Simulation summary

orthorhombic Mg3NbRh4 in Pmmm was studied in DFT (r2SCAN), where its mean Bader basin volume V_Bader of Mg equals 5.2 Å³, its mean Bader basin volume V_Bader of Nb equals 12.8 Å³ and its mean Bader basin volume V_Bader of Rh equals 23.2 Å³.